Computed values

Task: estimate the DFT (PBEsol) result for MgTl2SiTe4 (space group I-42m).
Answer: cell volume per atom 30 A^3/atom

Task: estimate the BEEF-vdW result for AuMoTa$_2$ (space group Fm$\bar{3}$m).
Answer: electronic DOS in a window of about ±0.2 eV centered on the Fermi energy 0.750 states/eV per atom and average Fermi velocity 3.905 10⁵ m/s

Q: What does DFT (r2SCAN) give for La2Rh3Ni (space group R-3m)?
A: The enthalpy of formation is -0.7 eV atom⁻¹.

Q: What does hybrid DFT (HSE06) give for InRu$_3$V$_2$ (space group P4/mmm)?
A: The compression modulus is 211 GPa.

Task: estimate the hybrid DFT (HSE06) result for CdCu$_2$GeSe$_2$S$_2$ (space group P1) (remark: without LO-TO splitting).
Answer: highest phonon wavenumber at q = 0 (without LO–TO splitting) 360 cm⁻¹

Q: What does HISS give for BiRh$_2$Nb$_2$Sb (space group P$\bar{4}$m2)?
A: The cell volume per atom is 20 A^3/atom.

Task: estimate the mBEEF result for Sr2HfZrO6 (space group I4/m) (remark: doubtful: the cell and its end members may not have kept one structure).
Answer: ΔH$_{mix}$ relative to SrHfO$_3$ (I4/mcm) and SrZrO$_3$ (I4/mcm) -0.134 meV per atom

Q: What does hybrid DFT (HSE06) give for BaCd4La (space group F-43m) (on the lattice of BaMg4La)?
A: The electronic DOS in a window of about ±0.2 eV centered on the Fermi energy is 0.660 states/eV per atom.

Q: What does hybrid DFT (HSE06) give for ZrSnBr$_6$ (space group R$\bar{3}$)?
A: The cell volume per atom is 34 A^3/atom.

Task: estimate the DFT (LDA) result for Tl$_2$MgSr (space group Fm$\bar{3}$m).
Answer: cell volume per atom 26 A^3/atom

Q: What does DFT (PBEsol) give for WTaC2 (space group Pmm2)?
A: The cell volume per atom is 11 A^3/atom.

Task: estimate the PET-MAD-S 1.6 (machine-learned potential) result for Zr4Nb4Al3Ga (space group Amm2).
Answer: cell volume per atom 20 A^3/atom

Task: estimate the LDA (VWN) result for delta′-NbN (-1.6% uniaxial strain along [0001]).
Answer: electronic DOS in a window of about ±0.2 eV centered on the Fermi energy 0.215 states/eV per atom and average Fermi velocity 4.758 10⁵ m/s

Task: estimate the hybrid DFT (HSE06) result for In$_7$PAs$_6$ (space group R3m) (+1% uniaxial strain along [11-20]).
Answer: calculated minimum vertical band gap 0.416 eV, energy relative to the unstrained structure 0.711 meV per atom and σ (uniaxial, tension positive) 0.818 GPa

Q: What does DFT (PBEsol) give for SnCu$_2$MgSe$_4$ (space group P$\bar{4}$2m)?
A: The electronic DOS in a window of about ±0.2 eV centered on the Fermi energy is 0.135 states/eV per atom, the Voigt–Reuss–Hill shear modulus is 20.27 GPa, the modulus of elasticity (Hill average) is 54.73 GPa, the c$_{11}$ is 77.37 GPa, the c$_{12}$ is 53.35 GPa and the c$_{13}$ is 51.99 GPa.

Task: estimate the MS0 result for ordered Mg$_{0.5}$Zn$_{0.5}$Sr (space group Fm$\bar{3}$m).
Answer: electronic DOS in a window of about ±0.2 eV centered on the Fermi energy 0.793 states/eV per atom and average Fermi velocity 4.996 10⁵ m/s